Calculated properties

VNbO$_4$ [P2/c, no. 13]
functional: vdW-DF2
remark: doubtful
calculated widest gap near the Fermi level: 1.955 eV

two-layer pseudowollastonite (CaSiO3) [C2/c]
functional: HSE
calculated widest gap near the Fermi level: 6.523 eV
calculated gap between filled and empty levels: 6.523 eV

NiBiAsO$_5$ [P$\bar{1}$, no. 2]
functional: HSEsol
calculated widest gap near the Fermi level: 4.113 eV
calculated gap between filled and empty levels: 4.113 eV
largest spin moment on one atom: 1.745 μB

Tl$_2$ReBr$_6$ [C2/m, no. 12], Te substituting for Br (Te$_{\mathrm{Br}}$) (site 1 of 2), 1 in every 24 substituted
functional: DD-r2SCANH
remark: not the ground state; doubtful
calculated widest gap near the Fermi level: 1.031 eV
calculated gap between filled and empty levels: 1.031 eV
net spin moment of the cell: 9 μB
largest spin moment on one atom: 2.649 μB

Cd$_6$Hg$_2$PS$_7$ [Cmm2, no. 35], intermediate pair configuration
functional: HSE
calculated widest gap near the Fermi level: 1.035 eV
calculated gap between filled and empty levels: 0.000 eV
largest spin moment on one atom: 0.388 μB

LiV$_3$O$_8$ [P2$_1$/m, no. 11], P substituting for vanadium (P$_{\mathrm{V}}$) (5-fold site), 1 in every 12 substituted
functional: DFT-LDA
calculated widest gap near the Fermi level: 1.279 eV
calculated gap between filled and empty levels: 1.279 eV

CdZn$_3$S$_3$Se [Amm2, no. 38], neutral Zn-on-Cd antisite defect (Zn$_{\mathrm{Cd}}$), 32-atom supercell
functional: GGA-PBEsol
calculated widest gap near the Fermi level: 1.145 eV
calculated gap between filled and empty levels: 1.145 eV

NbSe$_2$ICl [P$\bar{1}$, no. 2], neutral Se vacancy (V$_{\mathrm{Se}}$) (site 2 of 2), 30-atom supercell
functional: GLLB-SC
calculated widest gap near the Fermi level: 1.827 eV
calculated gap between filled and empty levels: 1.827 eV

PbTi$_3$O$_7$ [P2$_1$/m, no. 11], Zr substituting for Ti (Zr$_{\mathrm{Ti}}$) (site 3 of 3), 1 in every 12 substituted
functional: RS-DDH
calculated widest gap near the Fermi level: 3.477 eV
calculated gap between filled and empty levels: 3.477 eV

AsS$_2$ [P2$_1$, no. 4]
functional: HSE06+D3
calculated widest gap near the Fermi level: 2.208 eV
calculated gap between filled and empty levels: 2.208 eV

NaCl-type GaN, Ir substituting for Ga (Ir$_{\mathrm{Ga}}$), 1 in every 27 substituted
functional: DFT-LDA
remark: doubtful
calculated widest gap near the Fermi level: 0.230 eV
lab value: undoped GaN (2H, P63mc): band gap = 3.39 eV (direct)

MgH$_4$O$_2$At$_2$ [C2/m, no. 12]
functional: HSE
calculated widest gap near the Fermi level: 3.703 eV
calculated gap between filled and empty levels: 3.703 eV

In$_2$Al$_2$PAs$_3$ [P$\bar{4}$m2, no. 115], Sn substituting for P (Sn$_{\mathrm{P}}$), 1 in every 4 substituted
functional: DD-RSH-CAM
remark: doubtful: the k-mesh, or the interpolation on it, may be too coarse
calculated widest gap near the Fermi level: 0.528 eV
net spin moment of the cell: 1 μB
largest spin moment on one atom: 0.213 μB

LiZn$_2$GaS$_4$ [I$\bar{4}$2m, no. 121]
functional: DD-r2SCANH
calculated widest gap near the Fermi level: 4.411 eV
calculated gap between filled and empty levels: 4.411 eV

Cd$_3$HgS$_4$ [P$\bar{4}$3m, no. 215], Al substituting for Hg (Al$_{\mathrm{Hg}}$), 1 in every 4 substituted
functional: HSE
calculated widest gap near the Fermi level: 1.667 eV
calculated gap between filled and empty levels: 0.000 eV

Ca$_2$CoTeO$_6$ [P2$_1$/c, no. 14], Sr substituting for Ca (Sr$_{\mathrm{Ca}}$), 1 in every 8 substituted
functional: HISS
calculated widest gap near the Fermi level: 4.395 eV
calculated gap between filled and empty levels: 4.395 eV
net spin moment of the cell: 12 μB
largest spin moment on one atom: 2.719 μB

W$_3$MoS$_3$Se$_5$ [Pm, no. 6]
functional: GW (G₀W₀@r2SCAN)
calculated widest gap near the Fermi level: 1.393 eV
calculated gap between filled and empty levels: 1.393 eV

MgCd$_3$Te$_4$ [I$\bar{4}$2m, no. 121]
functional: r2SCAN+rVV10
calculated widest gap near the Fermi level: 1.570 eV
calculated gap between filled and empty levels: 1.570 eV

FeVO$_4$ [I$\bar{4}$m2, no. 119], N substituting for O (N$_{\mathrm{O}}$), 1 in every 16 substituted
functional: HSE
calculated widest gap near the Fermi level: 1.764 eV
calculated gap between filled and empty levels: 1.764 eV
net spin moment of the cell: 1 μB
largest spin moment on one atom: 4.098 μB
lab value: undoped FeVO4 (phase I, P-1): band gap = 2.1 eV

Ga$_4$TeS$_3$ [P3m1, no. 156], neutral Te-on-Ga antisite defect (Te$_{\mathrm{Ga}}$) (site 4 of 4), 32-atom supercell
functional: HSE06+D3(BJ)
remark: doubtful
calculated widest gap near the Fermi level: 0.207 eV

YScN$_2$ [P$\bar{3}$m1, no. 164]
functional: r²SCAN
calculated widest gap near the Fermi level: 0.364 eV
calculated gap between filled and empty levels: 0.364 eV

Cd2HgZnTe4 [Pmm2]
functional: DSH
calculated widest gap near the Fermi level: 1.379 eV
calculated gap between filled and empty levels: 1.379 eV

NaScP2S6 [Fdd2], Hf substituting for Sc, 1 in 4
functional: RS-DDH
calculated widest gap near the Fermi level: 2.694 eV
calculated gap between filled and empty levels: 1.550 eV
net spin moment of the cell: 1 μB
largest spin moment on one atom: 0.401 μB

Na$_3$CrH$_6$ [R$\bar{3}$, no. 148], Cd substituting for Cr (Cd$_{\mathrm{Cr}}$), 1 in every 7 substituted
functional: optB88-vdW
remark: doubtful: the moment doesn't fit the electron count, so bands are partly filled on this k-mesh
calculated widest gap near the Fermi level: 1.780 eV
calculated gap between filled and empty levels: 0.000 eV